Ni<sub>8</sub>CoFe<sub>2</sub>Mn (space group Pmm2, orthorhombic), biaxial ε<sub>∥</sub> = +0.8%, (010) plane / DFT-PBE / net spin moment: 1.30 μB/atom
SrAg5 (space group P6/mmm) / RPBE / total density of states (TDOS) at E<sub>F</sub>: 0.425 states/eV per atom
VZrHf<sub>2</sub>O<sub>8</sub> (space group Cmmm, orthorhombic), biaxial ε<sub>∥</sub> = -1.2%, (001) plane / DFT-PBEsol / net spin moment: 0.08 μB/atom
TaBiPb<sub>2</sub>O<sub>6</sub> (space group Pmm2, orthorhombic) / rev-vdW-DF2 / m<sub>e</sub>*: 0.54 m0
Cr<sub>2</sub>SbTe (space group P-6m2, hexagonal), biaxial ε<sub>∥</sub> = -1.2%, (0001) plane / DFT-r2SCAN / cell volume per atom: 22.0 Å3/atom
Nb<sub>2</sub>La<sub>2</sub>O<sub>9</sub> (space group C2/m, monoclinic) / r2SCAN+rVV10 / theoretical bandgap energy: 0.00 eV
Sn<sub>2</sub>Cd<sub>2</sub>SSe<sub>3</sub> (space group R3m, rhombohedral), biaxial ε<sub>∥</sub> = -1%, (10-10) plane / DFT (LDA) / cell volume per atom: 22.9 Å3/atom
ZnPtZr<sub>6</sub> (space group Pm-3, cubic) / DFT-PBEsol / cell volume per atom: 19.7 Å3/atom